Relaxed structures from a DFT study of a Ge vacancy near the interface of HfO2 on Ge(001)

They can include metastable forms and reference structures, such as a clean host or a free molecule. Learned potentials proposed many of the starting structures, and made any amorphous part.

A periodic cell (Ge87H4Hf37O86, charge +2), relaxed in r2SCAN:
214
Lattice="11.3521 0 0 0 11.3521 0 -0.0988 -0.4446 27.7928" pbc="T T T"
Ge 0.319 2.4 0.479
Ge 8.143 5.468 0.539
Ge 5.861 7.885 0.53
Ge 11.071 8.703 0.498
Ge 2.615 0.032 0.64
Ge 3.277 4.932 0.613
Ge 5.078 3.162 0.654
Ge 8.782 11.234 0.691
Ge 9.779 6.974 1.722
Ge 7.051 9.742 1.73
Ge 1.421 4.06 1.927
Ge 4.154 6.827 1.925
Ge 4.165 1.335 1.97
Ge 6.894 4.031 2.034
Ge 1.266 9.846 1.999
Ge 10.058 1.345 2.088
Ge 11.243 5.543 3.18
Ge 5.617 11.163 3.221
Ge 2.734 8.341 3.28
Ge 8.428 8.364 3.278
Ge 8.443 2.682 3.369
Ge 2.719 2.635 3.457
Ge 5.58 5.531 3.458
Ge 11.308 11.197 3.541
Ge 7.02 1.197 4.724
Ge 9.86 4.158 4.725
Ge 1.305 6.903 4.696
Ge 4.175 9.779 4.695
Ge 4.148 4.083 4.825
Ge 7.011 6.991 4.777
Ge 9.798 9.746 4.802
Ge 1.364 1.259 4.917
Ge 11.26 8.321 6.15
Ge 5.605 2.638 6.159
Ge 11.244 2.709 6.2
Ge 2.702 5.498 6.186
Ge 8.435 5.561 6.16
Ge 5.56 8.386 6.171
Ge 2.801 11.162 6.231
Ge 8.38 11.173 6.213
Ge 4.213 1.255 7.644
Ge 9.824 1.263 7.597
Ge 7.013 4.1 7.553
Ge 9.84 6.942 7.606
Ge 4.11 6.962 7.573
Ge 1.321 9.738 7.584
Ge 6.946 9.78 7.644
Ge 1.312 4.081 7.651
Ge 5.544 5.516 8.938
Ge 8.436 2.716 8.998
Ge 11.254 5.529 9.015
Ge 2.657 8.301 9.04
Ge 8.434 8.398 9.005
Ge 11.212 11.128 8.991
Ge 2.763 2.643 9.068
Ge 5.562 11.198 9.114
Ge 6.98 6.934 10.32
Ge 1.276 1.169 10.432
Ge 7.069 1.291 10.436
Ge 9.854 4.124 10.441
Ge 4.153 4.161 10.454
Ge 1.16 6.989 10.495
Ge 4.056 9.727 10.47
Ge 9.898 9.69 10.507
Ge 5.585 8.347 11.746
Ge 8.547 -0.094 11.843
Ge -0.014 2.683 11.806
Ge 5.643 2.733 11.79
Ge 2.634 5.579 11.832
Ge 8.418 5.623 11.77
Ge 2.702 -0.162 11.993
Ge 0.106 8.571 12.101
Ge 6.99 9.858 13.076
Ge 4.186 1.373 13.178
Ge 7.14 4.083 13.162
Ge 4.019 7.093 13.181
Ge 10.069 1.245 13.335
Ge 1.29 4.151 13.305
Ge 9.861 6.99 13.25
O 1.986 10.482 13.788
Ge 5.704 5.678 14.365
Ge 5.482 -0.2 14.459
Ge 9.057 3.219 14.541
Ge 10.719 5.064 14.473
Ge 8.116 8.281 14.513
Ge 2.948 9.014 14.537
Ge 2.695 2.62 14.641
Ge 0.531 0.085 14.754
O 6.623 7.22 14.781
O 4.3 10.019 15.317
O 1.599 1.383 15.471
H 6.305 0.46 15.582
H 11.126 5.318 15.915
O 2.015 8.379 15.855
O 3.575 2.86 16.146
O 5.794 5.247 16.114
O 11.273 10.525 16.07
O 8.603 3.052 16.247
O 7.855 8.822 16.213
O 3.148 5.622 16.283
O 8.358 6.001 16.674
Hf 6.495 7.204 16.913
O 4.665 8.009 17.239
Hf 2.213 6.996 17.341
Hf 7.512 4.23 17.442
O 2.36 10.735 17.405
O 8.378 0.484 17.537
O 4.488 0.739 17.476
O 5.837 3.061 17.536
Hf 4.104 4.395 17.529
Hf 2.528 1.423 17.625
Hf 4.285 9.992 17.614
O 0.405 6.068 17.772
O 10.214 8.661 17.805
O 6.296 10.352 17.846
Hf 6.438 1.175 18.035
Hf 8.358 9.821 18.049
O 0.431 1.067 18.119
O 2.187 3.426 18.079
Hf 9.776 6.734 18.107
Hf 0.509 10.11 18.065
O 5.914 5.725 18.436
Hf 9.869 1.51 18.616
O 7.756 7.768 18.559
O 2.98 5.755 18.822
O 1.845 8.498 18.776
O 8.02 2.657 18.923
O 10.494 3.558 18.857
O 8.414 5.221 18.995
O 10.006 10.76 19.146
Hf 0.896 4.443 19.16
O 4.15 9.954 19.631
O 2.904 1.266 19.717
O 4.332 3.766 19.837
O 5.856 0.916 19.919
Hf 6.903 6.485 19.995
O 10.241 6.646 20.02
O 7.728 10.185 20.018
O 1.097 10.613 19.962
Hf 9.04 3.895 20.462
O 6.057 8.181 20.587
O 9.992 1.668 20.686
O 1.202 3.036 20.685
Hf 2.492 9.181 20.698
Hf 4.474 2.081 20.846
Hf 3.463 5.465 20.779
Hf 5.839 10.268 20.814
O 1.301 5.577 20.871
Hf 1.295 1.016 21.041
O 3.407 7.392 21.246
Hf 9.397 10.426 21.153
O 7.885 5.368 21.349
O 5.4 5.777 21.487
O 10.482 4.456 21.743
Hf 10.934 6.766 21.868
O 9.444 8.594 21.912
O 0.88 8.372 21.954
O 8.08 3.025 22.117
O 4.201 9.563 22.096
O 2.068 10.788 22.149
O 10.937 -0.208 22.284
O 3.069 1.698 22.293
O 8.302 0.198 22.443
O 5.425 0.373 22.377
Hf 5.139 7.755 22.422
O 5.296 3.094 22.538
Hf 0.98 4.051 22.5
O 3.022 4.415 22.451
O 6.747 9.316 22.745
Hf 9.591 1.805 22.807
Hf 6.732 4.502 22.779
O 0.369 2.063 23.094
Hf 3.654 -0.128 23.411
O 9.559 6.48 23.392
O 6.778 6.766 23.358
Hf 0.664 9.785 23.424
O 0.762 5.864 23.46
Hf 8.365 8.188 23.696
Hf 6.758 -0.192 23.943
Hf 3.772 3.278 23.925
O 4.599 7.488 24.345
O 2.503 9.72 24.3
O 9.61 3.376 24.404
O 10.398 8.986 24.425
O 1.733 3.687 24.535
O 9.608 0.91 24.656
O 4.846 4.739 24.703
O 7.366 4.652 24.672
O 2.989 1.421 24.807
O 5.018 10.488 24.759
O 7.041 1.586 24.893
O 8.067 9.901 24.922
O 0.435 -0.219 25.068
Hf 0.982 1.732 25.093
Hf 9.319 5.382 25.06
Hf 6.084 6.311 25.301
Hf 1.428 5.696 25.423
O 8.114 7.038 25.488
Hf 9.864 10.511 25.637
Hf 3.639 8.787 25.672
Hf 8.611 2.287 25.833
O 2.196 7.447 25.838
O 10.982 5.663 26.117
O 11.005 2.304 26.608
O 5.246 7.786 26.676
O 2.574 4.733 26.799
O 8.632 4.093 26.932
O 8.65 0.469 27.007
H 5.441 2.315 27.035
H 0.291 7.878 26.984
O 3.3 9.941 27.257
O 1.477 0.829 27.578
O 6.676 5.992 27.579
O 9.897 9.651 27.605

A periodic cell (Ge87H4Hf37O86, charge +2), relaxed in r2SCAN:
214
Lattice="11.3521 0 0 0 11.3521 0 -0.0988 -0.4446 27.7928" pbc="T T T"
Ge 0.299 2.426 0.455
Ge 8.138 5.488 0.531
Ge 5.848 7.911 0.519
Ge 11.06 8.735 0.467
Ge 2.615 0.058 0.601
Ge 5.075 3.187 0.648
Ge 3.272 4.954 0.631
Ge 8.753 11.267 0.681
Ge 9.779 7.001 1.691
Ge 7.037 9.764 1.714
Ge 4.151 1.354 1.945
Ge 1.405 4.074 1.915
Ge 4.153 6.853 1.923
Ge 6.889 4.056 2.026
Ge 1.266 9.88 1.968
Ge 10.046 1.372 2.066
Ge 11.234 5.572 3.151
Ge 8.425 8.385 3.246
Ge 5.6 11.184 3.193
Ge 8.44 2.71 3.35
Ge 2.728 8.371 3.254
Ge 2.707 2.65 3.433
Ge 5.581 5.556 3.447
Ge 11.303 11.226 3.511
Ge 6.998 1.226 4.681
Ge 9.847 4.202 4.699
Ge 1.294 6.938 4.658
Ge 4.169 9.801 4.677
Ge 4.138 4.099 4.788
Ge 7.019 7.016 4.754
Ge 9.795 9.772 4.761
Ge 1.345 1.292 4.901
Ge 5.599 2.665 6.124
Ge 2.699 5.528 6.127
Ge 11.247 8.346 6.114
Ge 5.575 8.406 6.144
Ge 8.368 11.203 6.148
Ge 11.222 2.764 6.173
Ge 8.426 5.586 6.152
Ge 2.783 11.181 6.197
Ge 9.764 1.322 7.529
Ge 6.994 4.125 7.537
Ge 4.127 6.957 7.51
Ge 1.293 9.763 7.545
Ge 4.204 1.276 7.587
Ge 1.304 4.152 7.604
Ge 9.835 6.98 7.591
Ge 6.967 9.818 7.6
Ge 11.178 -0.126 8.886
Ge 5.537 5.527 8.934
Ge 2.709 8.329 8.934
Ge 5.576 -0.131 9.042
Ge 2.748 2.685 8.969
Ge 8.395 2.741 8.998
Ge 11.236 5.566 9.012
Ge 8.43 8.421 8.999
Ge 1.275 1.227 10.292
Ge 6.951 6.978 10.321
Ge 4.057 9.779 10.35
Ge 7 1.32 10.438
Ge 4.125 4.136 10.411
Ge 9.847 4.135 10.437
Ge 1.261 7.023 10.427
Ge 9.834 9.866 10.442
Ge 8.427 5.664 11.749
Ge 5.504 8.378 11.716
Ge 2.368 10.914 11.722
Ge -0.014 2.646 11.78
Ge 5.483 2.649 11.825
Ge 2.632 5.53 11.795
Ge 8.46 -0.042 11.905
Ge 0.139 8.69 11.871
Ge 3.829 1.18 13.054
Ge 7.074 4.085 13.123
Ge 3.929 7.08 13.149
Ge 6.843 9.894 13.09
Ge 1.254 4.142 13.28
Ge 9.894 7.11 13.255
Ge 10.06 1.261 13.374
O 2.698 8.277 13.694
Ge 5.208 -0.224 14.431
Ge 10.705 5.124 14.438
Ge 5.66 5.681 14.367
Ge 9.026 3.268 14.498
Ge 8.06 8.343 14.479
Ge 2.609 2.584 14.678
O 6.646 7.194 14.76
Ge 2.282 9.526 14.921
Ge 0.43 0.095 15.048
O 4.017 10.086 15.396
H 6.008 0.542 15.499
O 1.494 1.474 15.663
H 11.131 5.358 15.879
O 3.632 2.878 16.073
O 5.813 5.231 16.106
O 8.614 3.058 16.206
O 1.595 8.522 16.223
O 7.878 8.816 16.199
O 3.175 5.664 16.29
O 10.98 10.97 16.522
O 8.379 5.975 16.665
Hf 6.52 7.186 16.903
O 4.716 8.035 17.205
Hf 7.527 4.207 17.428
Hf 2.18 6.95 17.401
O 5.854 3.05 17.541
Hf 4.128 4.392 17.502
O 2.329 10.73 17.456
O 8.374 0.478 17.557
O 4.488 0.746 17.552
Hf 4.319 9.983 17.648
Hf 2.567 1.404 17.741
O 0.411 6.002 17.798
O 10.229 8.587 17.818
O 6.31 10.362 17.805
Hf 8.389 9.814 18.027
Hf 6.461 1.172 18.078
O 2.248 3.409 18.07
Hf 9.781 6.667 18.123
Hf 0.545 9.921 18.119
O 5.917 5.718 18.425
O 7.769 7.748 18.545
O 0.598 1.145 18.639
Hf 9.907 1.472 18.611
O 10.516 3.548 18.839
O 2.994 5.694 18.843
O 8.063 2.633 18.907
O 1.944 8.376 18.882
O 8.409 5.194 18.987
Hf 0.936 4.393 19.186
O 10.018 10.723 19.154
O 4.177 9.925 19.657
O 2.975 1.188 19.811
O 4.366 3.722 19.881
O 5.902 0.897 19.956
Hf 6.913 6.472 19.99
O 10.26 6.578 20.038
O 7.723 10.149 19.984
O 1.049 10.392 19.996
Hf 9.081 3.891 20.453
O 6.067 8.163 20.59
O 9.997 1.666 20.666
O 1.246 3.001 20.704
Hf 1.18 0.949 20.815
Hf 3.499 5.415 20.806
Hf 2.536 9.126 20.767
Hf 5.857 10.253 20.84
Hf 4.53 2.062 20.934
O 1.329 5.539 20.884
Hf 9.362 10.386 21.151
O 7.939 5.384 21.34
O 3.433 7.341 21.305
O 5.445 5.759 21.483
O 10.519 4.402 21.758
Hf 10.967 6.724 21.889
O 9.449 8.564 21.911
O 0.901 8.345 22.026
O 8.105 3.017 22.09
O 4.204 9.545 22.129
O 2.057 10.851 22.105
O 10.909 -0.178 22.244
O 8.274 0.183 22.412
O 5.43 0.365 22.382
O 3.171 1.757 22.419
Hf 5.166 7.734 22.432
Hf 1.025 3.993 22.523
O 3.06 4.42 22.499
O 5.362 3.128 22.58
O 6.76 9.302 22.741
Hf 9.61 1.791 22.799
Hf 6.798 4.512 22.773
O 0.339 2.077 23.183
Hf 3.636 -0.098 23.402
O 9.579 6.462 23.406
O 6.793 6.744 23.377
Hf 0.646 9.837 23.401
O 0.767 5.812 23.466
Hf 8.38 8.171 23.71
Hf 6.755 -0.198 23.956
Hf 3.813 3.252 23.97
O 4.606 7.484 24.347
O 2.466 9.773 24.302
O 9.56 3.36 24.403
O 10.377 9.02 24.408
O 9.446 0.884 24.63
O 1.782 3.678 24.571
O 7.364 4.629 24.695
O 5.009 10.469 24.744
O 4.831 4.743 24.806
O 3.026 1.405 24.887
O 6.907 1.598 24.912
O 8.028 9.866 24.947
O 0.367 -0.172 25.051
Hf 1.033 1.743 25.14
Hf 9.333 5.369 25.077
Hf 6.073 6.296 25.317
Hf 1.444 5.702 25.421
O 8.136 7.016 25.501
Hf 3.64 8.811 25.635
Hf 9.823 10.532 25.627
Hf 8.502 2.309 25.793
O 2.193 7.467 25.803
O 10.998 5.666 26.124
O 10.993 2.325 26.592
O 5.232 7.802 26.67
O 2.555 4.771 26.834
O 8.625 4.094 26.944
H 0.281 7.928 26.947
O 8.599 0.497 27.003
H 5.433 2.338 27.029
O 3.3 9.949 27.24
O 1.473 0.862 27.548
O 6.665 6.013 27.585
O 9.876 9.686 27.604

A periodic cell (Ge87H4Hf37O86, charge +2), relaxed in r2SCAN:
214
Lattice="11.3521 0 0 0 11.3521 0 -0.0988 -0.4446 27.7928" pbc="T T T"
Ge 0.286 2.433 0.454
Ge 8.126 5.488 0.529
Ge 5.842 7.907 0.522
Ge 11.059 8.728 0.478
Ge 2.599 0.077 0.587
Ge 5.066 3.19 0.645
Ge 3.263 4.953 0.636
Ge 8.754 11.254 0.69
Ge 9.77 6.999 1.694
Ge 7.031 9.76 1.717
Ge 4.143 1.357 1.94
Ge 1.397 4.076 1.918
Ge 4.147 6.852 1.924
Ge 6.882 4.055 2.023
Ge 1.26 9.89 1.963
Ge 10.042 1.37 2.069
Ge 11.228 5.573 3.155
Ge 2.727 8.379 3.248
Ge 5.592 11.185 3.191
Ge 8.42 8.384 3.252
Ge 2.7 2.649 3.435
Ge 8.435 2.714 3.351
Ge 5.578 5.556 3.45
Ge 11.302 11.229 3.517
Ge 6.994 1.226 4.679
Ge 9.847 4.202 4.703
Ge 1.297 6.94 4.655
Ge 4.169 9.798 4.675
Ge 4.139 4.094 4.791
Ge 7.021 7.014 4.76
Ge 9.793 9.773 4.765
Ge 1.344 1.292 4.907
Ge 5.597 2.661 6.134
Ge 2.7 5.527 6.125
Ge 11.248 8.344 6.113
Ge 5.576 8.408 6.145
Ge 8.362 11.207 6.149
Ge 11.224 2.769 6.179
Ge 8.433 5.588 6.16
Ge 2.788 11.184 6.197
Ge 9.756 1.331 7.531
Ge 6.998 4.128 7.54
Ge 4.132 6.953 7.508
Ge 1.296 9.765 7.54
Ge 4.204 1.263 7.599
Ge 1.313 4.146 7.612
Ge 9.851 6.979 7.599
Ge 6.97 9.816 7.605
Ge 11.172 -0.123 8.875
Ge 5.543 5.527 8.937
Ge 2.709 8.326 8.925
Ge 2.761 2.685 8.984
Ge 8.396 2.752 9.011
Ge 11.265 5.576 9.022
Ge 8.433 8.424 8.998
Ge 5.572 -0.142 9.059
Ge 1.27 1.212 10.292
Ge 6.955 6.994 10.314
Ge 6.994 1.319 10.443
Ge 4.129 4.142 10.423
Ge 9.873 4.143 10.434
Ge 1.321 6.991 10.442
Ge 4.105 9.707 10.363
Ge 9.864 9.851 10.439
Ge 8.443 5.688 11.722
Ge 2.383 10.874 11.686
Ge 0.015 2.671 11.785
Ge 5.489 2.661 11.839
Ge 5.434 8.236 11.788
Ge 0.22 8.719 11.841
Ge 8.442 -0.061 11.883
Ge 2.785 5.628 11.863
Ge 6.807 9.87 13.035
Ge 3.769 1.2 13.063
Ge 7.047 4.162 13.109
Ge 1.282 4.222 13.234
Ge 9.924 7.171 13.211
Ge 9.911 1.409 13.327
Ge 3.806 7.221 13.451
Ge 5.624 5.739 14.293
Ge 5.237 -0.175 14.38
Ge 10.715 5.18 14.396
Ge 8.078 8.388 14.45
O 1.304 10.693 14.374
Ge 8.965 3.394 14.457
Ge 2.538 2.645 14.692
O 6.706 7.194 14.752
Ge 0.074 0.478 15.106
O 4.094 10.069 15.403
H 6.024 0.567 15.487
Ge 2.326 9.859 15.494
O 1.316 1.678 15.746
H 11.13 5.386 15.845
O 1.684 8.342 15.977
O 3.569 2.836 16.129
O 5.806 5.252 16.07
O 8.623 3.081 16.183
O 7.909 8.825 16.203
O 3.145 5.626 16.294
O 10.859 11.075 16.584
O 8.398 5.981 16.669
Hf 6.562 7.167 16.851
O 4.767 8.033 17.219
O 2.259 10.671 17.15
Hf 7.531 4.208 17.404
Hf 2.161 6.935 17.38
O 5.847 3.045 17.504
Hf 4.156 4.422 17.493
O 8.351 0.489 17.594
O 4.445 0.71 17.558
Hf 2.544 1.486 17.696
Hf 4.424 9.952 17.697
O 0.403 6.008 17.81
O 6.334 10.361 17.807
O 10.263 8.625 17.85
Hf 8.399 9.817 18.024
Hf 6.444 1.194 18.07
O 2.261 3.428 18.131
Hf 9.772 6.683 18.127
Hf 0.45 10.017 18.187
O 5.929 5.7 18.409
O 7.793 7.752 18.543
O 0.623 1.092 18.6
Hf 9.904 1.482 18.613
O 10.516 3.527 18.835
O 3.018 5.733 18.839
O 1.945 8.472 18.781
O 8.041 2.648 18.888
O 8.425 5.195 18.976
Hf 0.91 4.411 19.2
O 10.013 10.74 19.195
O 4.181 9.941 19.669
O 2.989 1.203 19.757
O 4.383 3.723 19.888
O 5.903 0.894 19.951
Hf 6.909 6.474 19.969
O 10.264 6.589 20.035
O 7.722 10.141 19.985
O 1.086 10.432 20.006
Hf 9.059 3.878 20.45
O 6.06 8.163 20.581
O 9.937 1.686 20.661
O 1.224 3.006 20.704
Hf 3.497 5.407 20.798
Hf 2.536 9.116 20.761
Hf 1.286 0.975 20.869
Hf 4.536 2.058 20.931
O 1.324 5.545 20.881
Hf 5.878 10.255 20.875
Hf 9.341 10.394 21.184
O 7.919 5.382 21.326
O 3.424 7.338 21.285
O 5.431 5.759 21.48
O 10.507 4.406 21.742
Hf 10.949 6.727 21.895
O 9.444 8.562 21.92
O 0.893 8.344 21.999
O 8.081 3.024 22.095
O 4.2 9.537 22.123
O 2.064 10.81 22.113
O 10.906 -0.184 22.244
O 3.099 1.718 22.339
O 8.25 0.193 22.422
O 5.418 0.373 22.393
Hf 5.158 7.728 22.427
Hf 1.006 3.999 22.531
O 3.042 4.406 22.489
O 5.334 3.114 22.593
O 6.755 9.312 22.731
Hf 9.6 1.802 22.806
Hf 6.779 4.513 22.765
O 0.331 2.076 23.184
Hf 3.629 -0.111 23.412
O 9.563 6.453 23.407
O 6.783 6.751 23.367
Hf 0.637 9.824 23.402
O 0.758 5.815 23.463
Hf 8.369 8.163 23.715
Hf 6.75 -0.19 23.98
Hf 3.797 3.267 23.977
O 4.594 7.479 24.338
O 2.461 9.758 24.301
O 9.54 3.358 24.397
O 10.375 9.008 24.41
O 9.452 0.875 24.624
O 1.764 3.673 24.571
O 7.333 4.643 24.679
O 5.004 10.464 24.745
O 3.028 1.408 24.849
O 4.795 4.745 24.814
O 6.918 1.593 24.933
O 8.025 9.863 24.943
O 0.368 -0.179 25.044
Hf 9.308 5.36 25.086
Hf 1.026 1.732 25.157
Hf 6.058 6.299 25.321
Hf 1.429 5.695 25.432
O 8.118 7.019 25.497
Hf 3.627 8.8 25.647
Hf 9.822 10.522 25.633
Hf 8.525 2.289 25.819
O 2.184 7.458 25.806
O 10.978 5.658 26.117
O 10.96 2.317 26.582
O 5.223 7.803 26.667
O 2.531 4.76 26.835
O 8.608 4.097 26.925
O 8.605 0.482 27
H 5.419 2.35 27.022
H 0.274 7.919 26.956
O 3.275 9.966 27.217
O 1.472 0.892 27.509
O 6.653 6.008 27.568
O 9.875 9.678 27.598

A periodic cell (Ge87H4Hf37O86, charge +3, net moment 1 μB), relaxed in r2SCAN:
214
Lattice="11.3521 0 0 0 11.3521 0 -0.0988 -0.4446 27.7928" pbc="T T T"
Ge 0.319 2.398 0.476
Ge 8.143 5.47 0.538
Ge 5.86 7.887 0.527
Ge 11.07 8.706 0.484
Ge 2.615 0.028 0.641
Ge 5.081 3.161 0.645
Ge 3.28 4.931 0.6
Ge 8.778 11.239 0.687
Ge 9.781 6.976 1.712
Ge 7.051 9.744 1.722
Ge 1.423 4.061 1.918
Ge 4.154 6.824 1.92
Ge 4.165 1.338 1.964
Ge 6.894 4.031 2.03
Ge 1.263 9.842 1.994
Ge 10.057 1.347 2.083
Ge 11.244 5.544 3.17
Ge 5.618 11.163 3.213
Ge 2.733 8.338 3.273
Ge 8.428 8.364 3.269
Ge 2.721 2.638 3.45
Ge 8.443 2.682 3.364
Ge 5.578 5.529 3.454
Ge 11.307 11.194 3.534
Ge 7.016 1.199 4.713
Ge 9.859 4.162 4.715
Ge 1.304 6.903 4.686
Ge 4.175 9.779 4.682
Ge 4.145 4.085 4.82
Ge 7.01 6.992 4.766
Ge 9.794 9.747 4.79
Ge 1.363 1.26 4.903
Ge 11.258 8.322 6.145
Ge 5.603 2.637 6.157
Ge 11.243 2.71 6.192
Ge 2.698 5.501 6.187
Ge 8.435 5.56 6.157
Ge 5.558 8.385 6.169
Ge 2.802 11.161 6.223
Ge 8.379 11.174 6.208
Ge 7.007 4.103 7.544
Ge 4.207 1.255 7.633
Ge 9.82 1.267 7.582
Ge 1.306 4.081 7.641
Ge 9.837 6.948 7.595
Ge 4.105 6.966 7.567
Ge 1.32 9.742 7.569
Ge 6.941 9.786 7.632
Ge 5.543 5.52 8.941
Ge 8.428 2.712 8.996
Ge 11.245 5.522 9.018
Ge 2.648 8.304 9.044
Ge 8.433 8.4 9.012
Ge 11.217 11.139 8.986
Ge 2.76 2.644 9.073
Ge 5.553 11.194 9.122
Ge 6.973 6.944 10.318
Ge 1.275 1.174 10.431
Ge 7.059 1.29 10.427
Ge 9.84 4.12 10.435
Ge 4.143 4.171 10.447
Ge 1.134 7.002 10.487
Ge 4.043 9.732 10.468
Ge 9.889 9.715 10.489
Ge -0.023 2.686 11.812
Ge 5.636 2.74 11.796
Ge 2.627 5.594 11.838
Ge 8.41 5.625 11.778
Ge 5.577 8.351 11.757
Ge 8.542 -0.085 11.861
Ge 2.693 -0.159 12.012
Ge 0.08 8.578 12.105
Ge 6.976 9.868 13.072
Ge 4.184 1.377 13.173
Ge 7.132 4.086 13.169
Ge 9.852 6.993 13.249
Ge 4.011 7.102 13.193
Ge 10.065 1.252 13.348
Ge 1.279 4.162 13.294
O 1.977 10.476 13.775
Ge 5.696 5.682 14.373
Ge 5.475 -0.192 14.475
Ge 10.707 5.066 14.486
Ge 8.103 8.289 14.526
Ge 2.946 9.016 14.549
Ge 9.043 3.221 14.554
Ge 2.686 2.624 14.652
Ge 0.521 0.088 14.761
O 6.621 7.22 14.778
O 4.292 10.028 15.316
O 1.589 1.387 15.461
H 6.306 0.464 15.589
O 1.999 8.379 15.849
H 11.133 5.334 15.92
O 3.57 2.864 16.143
O 5.783 5.252 16.115
O 11.261 10.519 16.063
O 7.846 8.829 16.214
O 8.591 3.051 16.252
O 3.138 5.627 16.282
O 8.35 6.001 16.674
Hf 6.485 7.207 16.922
O 4.659 8.018 17.231
Hf 2.199 6.997 17.344
O 2.351 10.737 17.401
O 8.369 0.491 17.541
O 4.48 0.743 17.478
O 5.827 3.067 17.538
Hf 7.503 4.234 17.455
Hf 4.094 4.401 17.534
Hf 2.519 1.423 17.647
Hf 4.278 9.997 17.631
O 0.393 6.07 17.769
O 10.204 8.669 17.805
O 6.289 10.36 17.841
Hf 6.43 1.181 18.046
O 0.42 1.067 18.11
O 2.177 3.432 18.073
Hf 9.766 6.741 18.112
Hf 8.35 9.829 18.058
Hf 0.501 10.113 18.073
O 5.909 5.729 18.436
Hf 9.861 1.514 18.621
O 7.745 7.772 18.558
O 2.973 5.763 18.819
O 1.839 8.505 18.774
O 8.009 2.662 18.926
O 10.483 3.561 18.857
O 8.406 5.228 19.002
Hf 0.885 4.442 19.163
O 9.998 10.764 19.151
O 4.145 9.959 19.64
O 2.891 1.268 19.719
O 4.319 3.77 19.832
O 5.845 0.919 19.926
Hf 6.894 6.489 20.004
O 10.234 6.658 20.021
O 7.719 10.19 20.021
O 1.09 10.618 19.965
Hf 9.031 3.9 20.468
O 6.052 8.185 20.593
O 9.986 1.674 20.689
O 1.193 3.037 20.683
Hf 2.484 9.184 20.706
Hf 4.463 2.088 20.848
Hf 3.455 5.47 20.779
Hf 5.833 10.273 20.829
O 1.295 5.581 20.869
Hf 1.278 1.018 21.055
O 3.4 7.396 21.247
Hf 9.388 10.426 21.159
O 7.876 5.371 21.356
O 5.392 5.78 21.487
O 10.476 4.467 21.741
Hf 10.925 6.772 21.869
O 9.435 8.595 21.916
O 0.873 8.376 21.955
O 8.073 3.028 22.122
O 4.192 9.564 22.103
O 2.061 10.79 22.155
O 10.932 -0.206 22.284
O 3.06 1.701 22.296
O 8.294 0.198 22.447
O 5.417 0.375 22.387
O 3.015 4.418 22.448
Hf 5.129 7.756 22.426
O 5.288 3.095 22.534
Hf 0.973 4.057 22.498
Hf 9.581 1.806 22.807
Hf 6.723 4.502 22.787
O 6.739 9.319 22.752
O 0.363 2.065 23.086
Hf 3.646 -0.126 23.418
O 9.553 6.485 23.395
O 6.771 6.767 23.362
Hf 0.658 9.786 23.428
O 0.756 5.87 23.461
Hf 8.358 8.191 23.701
Hf 3.765 3.279 23.922
Hf 6.748 -0.191 23.951
O 4.59 7.486 24.349
O 2.496 9.721 24.307
O 9.611 3.379 24.406
O 10.391 8.989 24.428
O 1.725 3.691 24.531
O 9.601 0.915 24.658
O 7.368 4.65 24.678
O 4.852 4.739 24.69
O 2.978 1.424 24.809
O 5.009 10.488 24.766
O 7.031 1.591 24.896
O 8.06 9.904 24.928
O 0.428 -0.214 25.068
Hf 0.973 1.738 25.083
Hf 9.319 5.386 25.06
Hf 6.082 6.31 25.3
Hf 1.422 5.7 25.42
O 8.109 7.038 25.492
Hf 9.859 10.516 25.636
Hf 3.634 8.788 25.673
Hf 8.602 2.294 25.829
O 2.188 7.45 25.845
O 10.981 5.666 26.123
O 11.006 2.305 26.61
O 5.244 7.786 26.676
O 2.584 4.732 26.787
O 8.633 4.094 26.938
O 8.644 0.475 27.01
H 5.448 2.312 27.029
H 0.294 7.888 26.97
O 3.307 9.934 27.27
O 1.475 0.823 27.589
O 6.675 5.993 27.587
O 9.893 9.656 27.607
